DFT results

* NbVC2 (space group #123): PBEsol lowest zone-centre optic mode frequency (negative when imaginary) 227.0 cm-1
* Sn3ZnO4 (space group #25), -2.25% biaxial (001) strain at constant perpendicular cell length: PBE+D3(BJ) E(ε) − E(0) 9.364 meV atom⁻¹, mean in-plane stress (negative in compression) -3.729 GPa